Calculated properties

LiSm2IrO6 (P21/c) by r2SCAN → mean Bader charge (Li) 0.90 e, mean Bader charge (Sm) 2.21 e, mean Bader charge (Ir) 1.95 e, mean Bader charge (O) -1.21 e
CaMg₂Al₉ (R3̄m) by r2SCAN → unscreened plasma energy of free electrons 6.20 eV, least unscreened plasma energy over polarisations 5.94 eV, lowest plasmon 14.03 eV, plasmonic quality −ε1/ε2 at 633 nm 0.95, sunlight absorbed by an opaque piece 19 %, daylight through a 10 nm film 13 %
BeCr₂Se₄ (Fd3̄m) by HSE06 → theoretical least direct gap 1.81 eV
Ti₃GaC (Cmmm) by r2SCAN → bulk modulus 148 GPa
Cu₂SiO₃ (Cmc2₁) by r2SCAN → electrons per atom (filled shells, Cu 3d) 9.7, band centre from the valence band top (filled shells, Cu 3d) -1.68 eV, electrons per atom (filled shells, Si 3p) 0.9, band centre from the valence band top (filled shells, Si 3p) -7.08 eV, electrons per atom (filled shells, O 2p) 5.2, band centre from the valence band top (filled shells, O 2p) -5.58 eV
Ti₂PTe (R3m) by r2SCAN → theoretical band gap 0.00 eV
Sc2PtGa3 (P3m1) by r2SCAN → reflectance (450 nm) 55 %, reflectance (550 nm) 55 %, reflectance (633 nm) 52 %, reflectance (650 nm) 53 %
NbPtSi (Pnma) by r2SCAN → unscreened plasma energy of free electrons 2.88 eV, least unscreened plasma energy over polarisations 2.61 eV, lowest plasmon 21.65 eV, sunlight absorbed by an opaque piece 48 %, daylight through a 10 nm film 21 %, width of hyperbolic range 0.00 eV